Computed values

[GW (G0W0@r2SCAN)] Li2Cd3SiAs4 (space group P-42m), start: r²SCAN: calculated band gap = 1.0 eV